Calculated properties

According to HSE06@PBE, the (10-10) surface of InAlO3 [P63/mmc] (11.3 Å film) has an ionization energy of 6.8 eV.
At the PBE+D3(BJ) level, the (11-20) surface of Al2NP [P3m1] (7.0 Å film) shows an ionization energy of 5.3 eV.
According to HSE06, a (100)-oriented surface of scrutinyite-type stannic oxide (4.8 Å thick film) has an ionization energy of 9.0 eV. When SnO2 (P42/mnm) is measured, the ionisation energy is 8.6 eV.
At the PBEsol level, a (10-10)-oriented surface of 2H delafossite copper gallium oxide (10.2 Å thick film) shows an ionization energy of 5.0 eV.
According to PBE, a (010)-oriented surface of GeN2Sn [No. 46] (3.9 Å thick film) has an ionization energy of 4.9 eV.
At the r2SCAN level, the (110) surface of Pb5Se4Te [C2/m] (8.2 Å film) shows an ionization energy of 4.8 eV.
At the HSE06@PBE level, the (010) surface of GeSiO4 [Pc] (21.4 Å film) shows an ionization energy of 9.5 eV.
At the PBE+D3(BJ) level, a two-dimensional crystal of SbSe3Sr [No. 148] (thickness of 2 layers) shows an ionization energy of 6.0 eV.
According to PBE, the (010) surface of SiGe [Cm] (3.9 Å film, hydrogen-capped) has an ionization energy of 5.0 eV.
At the vdW-DF-cx level, a (001)-oriented surface of GeSi3 [No. 12] (d_slab = 20.0 Å, hydrogen termination) shows an ionization energy of 4.7 eV.
At the PBE level, a (001) slab of sodium thiophosphate (thickness t ≈ 14 Å (ordered-cell indices), Se substitution at the outermost S sites) shows an ionization energy of 5.8 eV.
According to LDA, a two-dimensional crystal of 1T-platinum diselenide (thickness of 2 layers) has an ionization energy of 5.0 eV.
According to rVV10, the (100) surface of Cd2SSe [Pmn21] (8.4 Å film) has an ionization energy of 5.9 eV.
According to HSE06, a sheet of orthorhombic SiP [Cmc21] (2 layers) (remark: doubtful: the result may have an error that comes from the set-up or the analysis) has an ionization energy of 6.0 eV.
According to LDA, a (11-20)-oriented surface of rhombohedral LN [No. 161] (10.1 Å thick film) has an ionization energy of 7.3 eV.
According to PBEsol, a (11-20)-oriented surface of Pb2S2SnTe [No. 156] (4.3 Å thick film) has an ionization energy of 4.5 eV.